Computed values

PBEsol+D3 run on CsRbInBr5 in Pmmm, no. 47 (remark: doubtful) finished: hole mass (harmonic mean over directions) = 1.003 m_e
DFT (PBEsol) run on Rh2P2SeS in P21 (remark: doubtful) finished: hole mass (harmonic mean over directions) = 0.389 m_e
DFT (PBEsol) run on monoclinic AlNbO4 in C2/m finished: hole mass (harmonic mean over directions) = 2.817 m_e
SCAN+rVV10 run on K4InBr4Cl in I4/m, no. 87 finished: hole mass (harmonic mean over directions) = 1.251 m_e
HLE16 run on Hg2Mg5CdTe8 in Pm, no. 6 finished: hole mass (harmonic mean over directions) = 0.364 m_e
rVV10 run on MgTeMoO6 in P21212, sheet, 1 layer (remark: doubtful) finished: hole mass (harmonic mean over directions) = 3.468 m_e
PBEsol+D3(BJ) run on SiSbTe3 in R-3, no. 148 finished: hole mass (harmonic mean over directions) = 0.263 m_e
r²SCAN+D3(BJ) run on PbMn2Br6 in C2/m, no. 12 (remark: doubtful) finished: hole mass (harmonic mean over directions) = 1.579 m_e